With r²SCAN, we obtain for Cu₂Pt₄Pd₅Fe (space group P4/mmm) a modulus of elasticity in shear of 66 GPa and a Young modulus of 179 GPa.
With r²SCAN, we obtain for In₂MgK₂Cs₂As₄ (space group Pccm) a modulus of elasticity in shear of 9 GPa and a Young modulus of 24 GPa.
Calculations on Ru₄Ca₃Si₄ (space group I4/mmm) with r²SCAN yield a modulus of elasticity in shear of 56 GPa and a Young modulus of 138 GPa.
Calculations on CsLiB2C14 (space group P2/m) with r²SCAN yield a modulus of elasticity in shear of 75 GPa and a Young modulus of 185 GPa.
Calculations on TiPdSrBaO₆ (space group F4̄3m) with r²SCAN yield a modulus of elasticity in shear of 102 GPa and a Young modulus of 256 GPa.
Calculations on Zr₃Hf₂Ge₅ (space group R3̄m) with PBEsol yield a modulus of elasticity in shear of 46 GPa and a Young modulus of 124 GPa.
Calculations on Rh2NbAl (space group P4/mmm) with r²SCAN yield a modulus of elasticity in shear of 114 GPa and a Young modulus of 293 GPa.
With r²SCAN, we obtain for Be₃Hg₂Cu₂SiTe₈ (space group C2) a modulus of elasticity in shear of 25 GPa and a Young modulus of 65 GPa.
Calculations on TaNbSi2Sb2 (space group P4mm) with r²SCAN yield a modulus of elasticity in shear of 106 GPa and a Young modulus of 255 GPa.
With r²SCAN, we obtain for Al₃Ir₃Os₃ZrHf₂ (space group P3m1) a modulus of elasticity in shear of 132 GPa and a Young modulus of 335 GPa.
Calculations on W₃Bi₁₇O₃₄ (space group P1) with r²SCAN+U yield a modulus of elasticity in shear of 28 GPa and a Young modulus of 72 GPa.
With r²SCAN+rVV10, we obtain for Bi₂SiO₅ (space group Cmc2₁) a modulus of elasticity in shear of 53 GPa and a Young modulus of 133 GPa.
With r²SCAN, we obtain for V₂TaSi (space group P4₂/mmc) a modulus of elasticity in shear of 89 GPa and a Young modulus of 232 GPa.
Calculations on CuAlBr4 (space group P-42c) with r²SCAN+rVV10 yield a modulus of elasticity in shear of 10 GPa and a Young modulus of 25 GPa.
With r²SCAN, we obtain for PdCu2Zn (space group P4/mmm) a modulus of elasticity in shear of 65 GPa and a Young modulus of 173 GPa.
With r²SCAN+rVV10, we obtain for Pd₂Mn₃ (space group P2/m) a modulus of elasticity in shear of 72 GPa and a Young modulus of 183 GPa.
With r²SCAN, we obtain for ThNiCu2 (space group R-3m) a modulus of elasticity in shear of 41 GPa and a Young modulus of 112 GPa.
With r²SCAN, we obtain for Al₂Ru₃FeTa₂ (space group P4̄m2) a modulus of elasticity in shear of 149 GPa and a Young modulus of 375 GPa.
With r²SCAN, we obtain for Y4Hf5N10 (space group Cm) a modulus of elasticity in shear of 131 GPa and a Young modulus of 322 GPa.
With r²SCAN, we obtain for AlMnZr (space group Cmcm) a modulus of elasticity in shear of 85 GPa and a Young modulus of 199 GPa.
Calculations on C-type AlP₃O₉ (space group Cc) with r²SCAN yield a modulus of elasticity in shear of 65 GPa and a Young modulus of 149 GPa.
Calculations on Mg2ZnS3 (space group Cc) with r²SCAN yield a modulus of elasticity in shear of 25 GPa and a Young modulus of 66 GPa.
With r²SCAN, we obtain for Sr4GeSi (space group P4/mmm) a modulus of elasticity in shear of 20 GPa and a Young modulus of 48 GPa.
With r²SCAN, we obtain for BiAlO3 (space group Pcca) a modulus of elasticity in shear of 53 GPa and a Young modulus of 135 GPa.
Calculations on CuLiRbPO₄ (space group P3₂) with r²SCAN yield a modulus of elasticity in shear of 27 GPa and a Young modulus of 69 GPa.
With r²SCAN+rVV10, we obtain for Tl4Y7UCl28 (space group P1) a modulus of elasticity in shear of 7 GPa and a Young modulus of 20 GPa.
With r²SCAN+rVV10, we obtain for SrN (space group C2/m) a modulus of elasticity in shear of 29 GPa and a Young modulus of 72 GPa.
Calculations on Sc₂BiBa₅O₇ (space group P4/mmm) with r²SCAN yield a modulus of elasticity in shear of 38 GPa and a Young modulus of 98 GPa.
With r²SCAN, we obtain for TcTi₁₁Pb₁₂O₃₅F (space group Fmm2) a modulus of elasticity in shear of 45 GPa and a Young modulus of 113 GPa.
With r²SCAN+rVV10, we obtain for NaSbN₂ (space group I4̄2d) a modulus of elasticity in shear of 34 GPa and a Young modulus of 89 GPa.
With r²SCAN, we obtain for Be₂MgY₂Si₂O₁₀ (space group P2₁/c) a modulus of elasticity in shear of 83 GPa and a Young modulus of 204 GPa.
Calculations on Ir3PtSn4 (space group P63/mmc) with r²SCAN yield a modulus of elasticity in shear of 60 GPa and a Young modulus of 161 GPa.